| compound | symmetry | system | theory | remark | work function change relative to the clean surface [eV] |
|---|---|---|---|---|---|
| Cu | Fm-3m | tin as a solute on the (111) face, vicinal (332) face without reconstruction, 11.7 Å terraces separated by close-packed B ledges (triangular microfacets), one Sn solute per 7.6 Å of ledge, replacing an outermost-layer Cu atom at the centre of the terrace | PBEsol | converged only to about 0.04 eV | -0.06 |
| Ru | P6_3/mmc | atomic N_ads on the (0001) face, (01-19) vicinal slab, no reconstruction, alternating A/B steps, avg. terrace width 10.5 Å, coverage: 1 N per 8.1 Å of step, site: B step (close-packed, triangular microfacet), coordination: 2 Ru (edge) | PBEsol | converged only to about 0.04 eV | 0.17 |